Calculated properties

1. Sc₂Fe₁₇ [#166]: DFT (r2SCAN) density of states within about 0.4 eV of the Fermi level 0.605 states/eV per atom, spin polarisation near the Fermi level -28.85 %, largest spin moment on one atom 2.709 μB
2. Ti₂Mo₈AlNi [#2]: r2SCAN+rVV10 volume 15.1 Å³/atom
3. KZrTe₂ [#160]: DFT-PBEsol elastic constant C13 26.46 GPa, elastic constant C33 67.82 GPa, elastic constant C44 24.11 GPa, Poisson's ratio (Hill average) 0.264, longitudinal speed of sound in a polycrystal 3.540 km/s, transverse speed of sound in a polycrystal 2.003 km/s
4. TaW6Ti [P4/mmm]: PET-OMat-S (machine-learned potential) volume 16.3 Å³/atom
5. MgHg₃Se₄ [#7], ε_[001] = -1%, uniaxial: BEEF-vdW volume 30.6 Å³/atom
6. Ba2Y2O5 [P4/mmm]: MS2 (remark: doubtful: it includes the strain energy of another functional's geometry) formation energy -3.11 eV/atom
7. MgCd₂Zn₂O₅ [#119], +1.6% biaxial strain parallel to (001): r2SCAN+rVV10 median energy of the optical transitions 6.155 eV
8. CeAg₃Bi₂ [#164]: SevenNet-0 (machine-learned potential) lowest optical phonon at the zone centre (negative if imaginary) 41.27 cm⁻¹
9. ZrTiWTe₆ [#162]: rev-vdW-DF2 volume 27.0 Å³/atom
10. CoZn₂Ge [#194]: DFT-PBEsol volume 13.5 Å³/atom
11. B₈AsP₃Sb₄ [#5]: LAK mean electron effective mass 0.30 m_e
12. Hf₂NbSe₆ [#12]: r2SCAN+D3(BJ) formation energy -1.32 eV/atom
13. Sn [#166]: hybrid DFT (HSE06) theoretical band gap 0.00 eV; vs measured: Sn (α, Fd-3m): band gap 0.0 eV (0 K)
14. ZrTiPd₂Si₂ [#160], +0.8% biaxial strain parallel to (112̄0): AM05 theoretical smallest direct gap 1.177 eV
15. RhAgP2O8 [C2/m]: DFT (r2SCAN) (remark: doubtful) net magnetic moment 0.07 μB/atom
16. CdMg₇S₆Se₂ [#156]: SevenNet-l3i5 (machine-learned potential) elastic constant C44 14.79 GPa, Poisson's ratio (Hill average) 0.348, longitudinal speed of sound in a polycrystal 5.291 km/s, transverse speed of sound in a polycrystal 2.551 km/s, elastic Debye temperature 294.3 K
17. SiBr₃ [#148]: HSE06+D3 bulk modulus 4 GPa
18. InGaV2O8 [P-1]: DFT (r2SCAN) lattice constant a 4.610 Å, lattice constant b 5.603 Å, lattice constant c 9.746 Å, density 5.486 g/cm³, mean distance to the nearest neighbour 1.820 Å
19. AgHF₂ [#194]: HISS volume 14.4 Å³/atom
20. NpCuSbO [#129], +3.6% [110]/[001] shear strain: CHGNet 0.3.0 (machine-learned potential) (remark: doubtful: it relaxed to a cell whose proportions differ from the given one's by over 8%) energy relative to the unstrained cell 0.982 meV/atom, shear stress 0.469 GPa
21. LaNbS₄ [#88]: hybrid DFT (HSE06) theoretical band gap 2.13 eV
22. BaTiO3 [Amm2], +1.8% shear strain between [001] and [010]: HISS+SOC mean electron effective mass 0.80 m_e; vs measured: BaTiO3 (P4mm): electron mass 6.5 m_e (n-type)
23. Ir₁₂Co₂Ni [#87], +1.6% (001) biaxial strain, out-of-plane dimension fixed: DFT (r2SCAN) density of states within about 0.4 eV of the Fermi level 0.974 states/eV per atom, spin polarisation near the Fermi level -10.59 %, largest spin moment on one atom 2.051 μB
24. Ag₂ZnSiO₄ [#7], +1.6% biaxial strain parallel to (001): hybrid DFT (HSE06) theoretical smallest direct gap 2.274 eV